Within r2SCAN+rVV10, the reaction Mo(CO)6 → Mo(CO)5* + CO at a full inhibitor layer of CF3COOH (bound by CF3COOH + NH2* → C2O2F3* + NH3; 3.4 per nm²), less one molecule per cell, on a-Si3N4 with an areal density of 4.3 per nm² for NH2 and 4.3 per nm² for NH (A = 1.16 nm² per cell) (remark: one patch of a glass that a learned potential made; the slab has a lower form) is found to have a net Bader charge of the reacting N atom at the TS of -1.60 e, a net Bader charge of the reacting Mo atom at the TS of 1.42 e and a net Bader charge of the reacting C atom at the TS of 1.15 e.

V lattice-matched in-plane to an Os(0001) substrate was studied in rev-vdW-DF2 (remark: the same calculation in r2SCAN+rVV10 missed its lab check on wetting), where its film growth energy per atom for ML 1 with unstrained bulk metal as the reference (negative sign = wetting) equals -0.04 eV, its layer 2 addition energy per atom, relative to the equilibrium bulk metal equals -0.15 eV, its layer 3 addition energy per atom, relative to the equilibrium bulk metal equals 0.09 eV, its γ(1 ML/substrate) − γ(bare substrate), with μ_metal = E_bulk equals -0.11 J/m^2 and its energy change per atom on swapping the first monolayer with the substrate's outermost layer equals -0.43 eV.

substitutional silicon (Si_In) near the interface in an amorphous HfO2-on-In2O3 stack, both layers amorphous (at a depth of 3.1 Å in amorphous In2O3 from interface 1) was studied in HISS (remark: one site in one model; a metastable level in HSE06; includes a wider rearrangement of the stack; the same calculation in HSE06 missed its lab check), where its +2/+1 CTL referenced to the VBM of amorphous In2O3 equals 1.18 eV.

BMe3 adsorbed on bare Ge(100), with buckled dimers (p(2×2)) (0.78 intact molecules per nm²) was studied in HSE06-D3//r2SCAN+rVV10 (remark: the same calculation in r2SCAN+rVV10 missed its lab check), where its adsorbate binding energy E_b (more negative = stronger binding) equals -0.57 eV.